DFT results

Ta₄N₅ [I4/m], r2SCAN-optimized geometry
functional: r²SCAN+SOC + Boltzmann transport with a constant mean free path
remark: the same calculation in r2SCAN missed its lab check; so anisotropic that a polycrystal's value can lie far from the mean
apparent carrier density from the size of the mean Hall coefficient at 295 K: 0.999 ×10²² cm⁻³

TaCl₅ on the Ru(0001) surface covered by one monolayer of H occupying fcc threefold hollows, molecular adsorption, coverage 0.99 nm⁻²
functional: r²SCAN+rVV10
deformation energy of the surface: 0.00 eV
deformation energy of the adsorbate: 0.10 eV
interaction energy of the deformed adsorbate and surface: -0.69 eV
nonlocal dispersion term of the adsorption energy: -0.53 eV
zero-point energy change on adsorption: 0.01 eV
highest harmonic wavenumber of the adsorbate: 426 cm-1

SiH₂(OH)–OSiH₃ + H2O reaction in aqueous solution (Si–O cleavage, cluster model of hydrogen silsesquioxane), +3 explicit H2O, pure H2O, associative
functional: LC-ωPBE-D3(BJ)/SMD//B3LYP-D4
remark: this method missed its lab check
Gibbs energy barrier at 25 °C (largest rise from the reactants or any minimum reached first): 84.9 kJ/mol
log10 of the Eyring rate per bond in s⁻¹ (25 °C, in pure water): -2.1

SiH2OCH(CH3)2 adsorbed on Si/Ti-terminated C54-TiSi2(131) (axes a < b < c)
functional: rev-vdW-DF2
O-Si bond length within the adsorbate: 1.79 Å
longest Si-H bond length within the adsorbate: 1.67 Å

isolated C⁰–Na⁰ atom pair, energies in the center-of-mass system, classical scattering by the repulsive branch of the lowest state identified
functional: scalar-relativistic Hartree-Fock
remark: not checked against measurements
momentum-transfer cross section (at 100 eV): 1.54 Å²
momentum-transfer cross section (at 300 eV): 0.777 Å²
momentum-transfer cross section (at 1000 eV): 0.315 Å²
momentum-transfer cross section (at 3000 eV): 0.106 Å²

a-Si₃N₄ with 4.3 NH₂/nm² and 4.3 NH/nm², surface N atom (bonded to 2 H and Si, and to Ga of the adsorbate; 0.9 Å below the adsorbate-free surface's top heavy atom) beside intact adsorbed GaMe3, adsorption density 0.86 nm⁻²
functional: r²SCAN+rVV10
remark: one small patch, and a learned potential made the glass; the surface is metastable, as it has a lower form
bond length N-H: 1.02 Å
bond length N-Si: 1.80 Å
bond length N-Ga (to the adsorbate): 2.15 Å

Si(001)-2×1 with adsorbed H on all spectator sites, band of the twist of SiH2 bonded to Cl and Ge (one mode per cell) at the reacting site after the step SiH2Cl2(g) → SiH2Cl* + Cl* (at the two atoms of one dimer (bare Si and bare Ge)), A_cell = 2.4 nm²
functional: rev-vdW-DF2
remark: not checked against measurements; the product may have lower forms
infrared intensity (per cell, field normal to the surface): 0.0 km/mol

4H-SiC, Ptᵢ center, spin-polarized, total moment 1 μB at charge state +1 and 0 μB at charge state 0
functional: HISS + one-dimensional multiphonon theory with HSE06 coupling
remark: other routes probably dominate; such values missed their lab check badly, and real capture can be far faster
direct multiphonon capture cross-section at 300 K (electron capture at charge +1): 1.5e-20 cm²

single Cs atom on freestanding 1T-PtS₂ monolayer with one S vacancy in the top S layer
functional: rev-vdW-DF2 on r²SCAN+rVV10 geometries
remark: the same calculation in r2SCAN+rVV10 missed its lab check
binding energy (at its deepest site, against the free atom, positive if bound): 3.05 eV
energy relative to the free atom (at the transition state for passing through): 3.26 eV

Al(CH3)2Cl2 adsorbed on Al-terminated Al3Ti(110)
functional: optB88-vdW//rev-vdW-DF2
remark: the same calculation in rev-vdW-DF2 missed its lab check
formation energy (against Al(s), CH4(g), HCl(g) and H2(g)): -2.85 eV

amorphous indium gallium zinc oxide with an atomic ratio of In:Ga:Zn = 2:2:1, O atom (of a hydroxyl; neighbours Zn at 1.99 Å (which has 4 O), In at 2.12 Å (6 O), In at 2.55 Å (6 O); H at 0.985 Å; 0.98 Å from the defect) at interstitial H (charge +1; as a hydroxyl; nearest metals Zn at 2.5 Å, Zn at 2.7 Å, Ga at 2.8 Å, In at 2.8 Å and In at 2.9 Å)
functional: r2SCAN
remark: such values missed their lab check; a learned potential made the glass
quadrupole coupling C_Q of ¹⁷O: -5.48 MHz
field-gradient asymmetry η: 0.49

CH₂CO(ads) → CHCO(ads) + H(ads) on the Ni(111) surface
functional: r²SCAN+rVV10//rev-vdW-DF2
remark: not checked against measurements
reaction energy (each species adsorbed separately): -0.39 eV